First-principles data

[r2SCAN+rVV10] MnTeSe4 (C2/m): plasma frequency = 2.07 eV, rms band velocity at the Fermi level = 4.13 ×10⁵ m/s, product of resistivity and mean free path = 49.3 ×10⁻¹⁶ Ω m², minimum unscreened plasma frequency = 1.65 eV, ωp,max = 2.35 eV, electrical resistivity times electron mean free path (ρ·λ) for transport along the best axis = 40.4 ×10⁻¹⁶ Ω m²
[r2SCAN] Pd3Ba3Ge (Cmcm, orthorhombic): plasma frequency = 2.20 eV, rms band velocity at the Fermi level = 2.70 ×10⁵ m/s, product of resistivity and mean free path = 30.5 ×10⁻¹⁶ Ω m², minimum unscreened plasma frequency = 1.51 eV, ωp,max = 2.97 eV, electrical resistivity times electron mean free path (ρ·λ) for transport along the best axis = 19.0 ×10⁻¹⁶ Ω m²